Simulation summary

Q: What does LDA give for Cd3SeTe2 (P3m1) (ordered P3m1 structure with 17% unlike-atom pairs)?
A: The relative energy taking the P3m1 atomic ordering with 33% unlike-species pairs as zero is -1.329 meV per atom.

Q: What does PBE+D3 give for ordered Ga0.5Al0.5N (P3m1) (ordered P3m1 structure with 17% unlike-atom pairs) (remark: doubtful: it includes the strain energy of another functional's geometry)?
A: The relative energy taking the P3m1 atomic ordering with 33% unlike-species pairs as zero is -0.843 meV per atom.